Computed values

Within transition-state theory on HSE06-D3(BJ)//r2SCAN+rVV10, the reaction O-[C4H12NSi]* + HfCl4 → O-HfCl3* + [C4H12NSi]Cl at a full inhibitor layer of bis(dimethylamino)dimethylsilane (bound by SiMe2(NMe2)2 + H* → SiC4H12N* + C2H7N; 2.0 per nm²) on β-Si3N4(0001) slab carrying 6.0 OH and 6.0 NH surface groups per nm² (cell footprint 1.50 nm², gas pressure set to 10 Pa) (remark: not checked against measurements; the slab has a lower form; with estimated vibrations) is found to have a log10 of the net rate per site in s⁻¹, ignoring competing reactions (150 °C) of -18.4, a log10 of the net rate per site in s⁻¹, ignoring competing reactions (250 °C) of -15.1 and a log10 of the net rate per site in s⁻¹, ignoring competing reactions (350 °C) of -12.8.

The reaction O-H* + SiMe3Cl → O-SiMe3* + HCl (SiMe3Cl = chlorotrimethylsilane) on methylated amorphous SiO2 (a model of SiOCH), with 2.8 Si-CH3 and 1.4 OH per nm² (1.45 nm² cell, gas at 10 Pa) was studied in transition-state theory on optB88-vdW//r2SCAN+rVV10 (remark: r2SCAN+rVV10 missed its lab check on sticking probabilities; one patch of a glass that a learned potential made; the slab may have a lower form), where its log10 of the net rate per site in s⁻¹, ignoring competing reactions (150 °C) equals -8.0, its log10 of the net rate per site in s⁻¹, ignoring competing reactions (250 °C) equals -6.6, its log10 of the net rate per site in s⁻¹, ignoring competing reactions (350 °C) equals -5.6 and its log10 of the net rate per site in s⁻¹, ignoring competing reactions (450 °C) equals -4.9.

The reaction [C6H17N2Si]* + Hf(OtBu)4 → OtBu* + [C6H17N2Si]Hf(OtBu)3* (Hf(OtBu)4 = tetrakis(tert-butoxo)hafnium) at a full inhibitor layer of bis(dimethylamino)dimethylsilane (bound by SiMe2(NMe2)2 → SiC6H17N2* + ½ H2; 1.9 per nm²), less one molecule per cell, on clean ruthenium (0001) surface (cell footprint 1.57 nm², gas pressure set to 10 Pa) was studied in transition-state theory on rev-vdW-DF2//r2SCAN+rVV10 (remark: not checked against measurements; from a constrained structure, not a true saddle; the final products' energy is unknown; with estimated vibrations), where its log10 of the net rate per site in s⁻¹, ignoring competing reactions (150 °C) equals -27.4, its log10 of the net rate per site in s⁻¹, ignoring competing reactions (250 °C) equals -23.2 and its log10 of the net rate per site in s⁻¹, ignoring competing reactions (350 °C) equals -20.3.

Within transition-state theory on r2SCAN+rVV10, the reaction Ru(cymene)(chd) → Ru(cymene)* + chd (Ru(cymene)(chd) = (1,3-cyclohexadiene)(p-cymene)ruthenium) on amorphous Al2O3 with 7.2 OH per 100 Å² of surface (cell footprint 1.11 nm², gas pressure set to 10 Pa) (remark: this method missed its lab check on sticking probabilities; a lower path may exist; crowded by its periodic images; includes a surface proton's move; one patch of a glass that a learned potential made; other bonds change too; the adsorbed product is no minimum; the products lie above the transition state; the saddle may be that of another motion; the slab has a lower form; with estimated vibrations) is found to have a log10 of the net rate per site in s⁻¹, ignoring competing reactions (150 °C) of -31.0, a log10 of the net rate per site in s⁻¹, ignoring competing reactions (250 °C) of -25.0, a log10 of the net rate per site in s⁻¹, ignoring competing reactions (350 °C) of -21.0 and a log10 of the net rate per site in s⁻¹, ignoring competing reactions (450 °C) of -18.1.